DFT results

Dion–Jacobson layered perovskite rubidium calcium tantalate by DFT-HSE06 -> theoretical energy band gap 3.68 eV
Pd$_{2}$Sb$_{2}$Sr in P4/nmm, No. 129 by r²SCAN+rVV10 -> ΔH$_{f}$ -0.83 eV per atom
In$_{2}$LiSbTe$_{2}$ in I$\bar{4}$m2, No. 119 by DFT-r2SCAN -> ρ 5.01 g/cc, signed distance to the hull of all other phases (positive above) 9 meV per atom, E$_{coh}$ 2.84 eV per atom
MnCu2Zn in F-43m by DFT-r2SCAN -> ρ 8.08 g/cc, E$_{coh}$ 3.17 eV per atom, N(E$_{F}$) 0.41 per eV per atom
BaFeLa$_{2}$S$_{5}$ in I4/mcm, No. 140 by DFT-r2SCAN -> ΔH$_{f}$ -2.09 eV per atom
CsZnAs in P63/mmc by DD-r²SCANH with spin-orbit coupling -> theoretical energy band gap 1.21 eV
Na$_{4}$Ni$_{5}$O$_{10}$ in C2/m, No. 12 by r²SCAN+U -> ΔH$_{f}$ -1.26 eV per atom
CsHf$_{2}$LaO$_{6}$ in Cmmm, No. 65 by DFT-HSE06 -> theoretical energy band gap 5.09 eV